First-principles data

We ran DFT-HSE06 on orthorhombic AuBO2 in Fmmm and found that its me* is 0.87 m_0.
We ran r2SCAN+D3(BJ) on rhombohedral Bi3SbSe2Te4 in R3m (-0.75% uniaxial strain along [1-100]) and found that its atomic volume is 32.2 Å³/atom.
When MgLaAuZn in Imm2 is calculated with BEEF-vdW, the density of electronic states g(E) within roughly 0.4 eV on either side of the Fermi level is 0.609 states/eV per atom.
We ran DFT (LDA) on Au3Sn2Pb in R32 and found that its atomic volume is 22.8 Å³/atom.
When CsRb5C2O6F2 in Pm is calculated with DFT-HSE06, the formation enthalpy is -1.99 eV atom⁻¹.
We ran r2SCAN+D3(BJ)-ATM on tetragonal CaCu2SiSe4 in I-42m and found that its atomic volume is 22.7 Å³/atom.
We ran DFT (LDA) on trigonal HfSn2O6 in P-31m (+2.4% uniaxial strain along [0001]) and found that its atomic volume is 12.0 Å³/atom.
We ran DFT (LDA) on tetragonal Cd2SnPbSb4 in I-4 and found that its atomic volume is 34.2 Å³/atom.